Computed values

[r2SCAN] AgZn8Ga2 (C2/m): mean Bader basin volume (Ag) = 18.2 Å³, mean Bader basin volume (Zn) = 14.6 Å³, mean Bader basin volume (Ga) = 16.9 Å³
[r2SCAN] Cu5Ga4 (P-1): mean Bader basin volume (Cu) = 12.5 Å³, mean Bader basin volume (Ga) = 13.8 Å³
[r2SCAN] Sc4WRu5 (P4/mmm): mean Bader basin volume (Sc) = 9.9 Å³, mean Bader basin volume (W) = 14.6 Å³, mean Bader basin volume (Ru) = 21.1 Å³
[r2SCAN] Yb3Ir4Ge13 (Pm-3n): mean Bader basin volume (Yb) = 15.1 Å³, mean Bader basin volume (Ir) = 20.9 Å³, mean Bader basin volume (Ge) = 18.0 Å³
[r2SCAN] Tl2Ca4O6(CO3) (Imm2): mean Bader basin volume (Tl) = 15.5 Å³, mean Bader basin volume (Ca) = 11.9 Å³, mean Bader basin volume (C) = 2.4 Å³, mean Bader basin volume (O) = 14.3 Å³
[r2SCAN+rVV10] C17H12N6O3S2 (C2/c): mean Bader basin volume (C) = 9.3 Å³, mean Bader basin volume (H) = 6.3 Å³, mean Bader basin volume (O) = 14.7 Å³, mean Bader basin volume (N) = 15.2 Å³, mean Bader basin volume (S) = 26.9 Å³
[r2SCAN] NbFe4Zn (F-43m): mean Bader basin volume (Nb) = 14.6 Å³, mean Bader basin volume (Fe) = 12.4 Å³, mean Bader basin volume (Zn) = 13.1 Å³
[r2SCAN+U] HgIn2UI6 (P1): mean Bader basin volume (Hg) = 38.9 Å³, mean Bader basin volume (In) = 32.4 Å³, mean Bader basin volume (U) = 22.0 Å³, mean Bader basin volume (I) = 51.6 Å³
[r2SCAN] BaGa12O19 (P6_3mc): mean Bader basin volume (Ba) = 21.2 Å³, mean Bader basin volume (Ga) = 7.4 Å³, mean Bader basin volume (O) = 11.9 Å³
[r2SCAN] Au5Bi2 (C2/m): mean Bader basin volume (Au) = 20.7 Å³, mean Bader basin volume (Bi) = 24.0 Å³
[r2SCAN+U+rVV10] LiMnI3 (C2/m): mean Bader basin volume (Li) = 4.4 Å³, mean Bader basin volume (Mn) = 16.4 Å³, mean Bader basin volume (I) = 51.9 Å³
[r2SCAN] LaHf2N3 (P-3m1): mean Bader basin volume (La) = 19.5 Å³, mean Bader basin volume (Hf) = 11.0 Å³, mean Bader basin volume (N) = 13.0 Å³
[r2SCAN] CaHfZn2 (P4/mmm): mean Bader basin volume (Ca) = 14.7 Å³, mean Bader basin volume (Hf) = 17.4 Å³, mean Bader basin volume (Zn) = 24.8 Å³
[r2SCAN] Sr8AuIn2 (C2/m): mean Bader basin volume (Sr) = 28.1 Å³, mean Bader basin volume (Au) = 69.0 Å³, mean Bader basin volume (In) = 72.0 Å³
[r2SCAN+rVV10] In2CrTe4 (P-3m1): mean Bader basin volume (In) = 25.0 Å³, mean Bader basin volume (Cr) = 14.0 Å³, mean Bader basin volume (Te) = 41.6 Å³
[r2SCAN+rVV10] C5H11O6P (P-1): mean Bader basin volume (C) = 7.3 Å³, mean Bader basin volume (H) = 5.8 Å³, mean Bader basin volume (P) = 2.9 Å³, mean Bader basin volume (O) = 15.5 Å³